DFT results

Al (Fm3̄m, No. 225), random substitution of aluminum by phosphorus, 2.9 per 100 lattice sites, atoms at rest, averaged over directions
functional: r²SCAN + Kubo-Greenwood on PBEsol geometries
remark: not checked against measurements
residual (zero-temperature) resistivity: 6.7 micro-ohm cm
residual electrical resistivity normalized by defect concentration: 2.3 μΩ cm per % of sites